As1 Ge1 Te1 [R3m], pair: As Ge; PET-MAD, in a cluster expansion on structures that the potential relaxed and DFT didn't (remark: or higher); temperature at which the structure becomes fully disordered in a cluster expansion trained on machine-learning potential energies 4000 K